Simulation summary

tantalum titanium carbide TaTi2C3 (P-3m1), (11-20) slab, 9.2 Å thick; optB88-vdW (remark: doubtful: it includes the strain energy of another functional's geometry); surface energy 3.94 J/m2
V2Ni3 (Cmcm), (100) surface, 19.0 Å film; HSEsol (remark: doubtful: it includes the strain energy of another functional's geometry); surface energy 2.48 J/m2
barium gold gallium silicide BaAu2GaSi (P4/nmm), (100) slab, 6.8 Å thick; DFT (PBEsol); surface energy 0.86 J/m2
Zn-Al compound ZnAl (P4/nmm), (100) slab, 7.0 Å thick; DFT-LDA (remark: doubtful: it includes the strain energy of another functional's geometry); surface energy 1.10 J/m2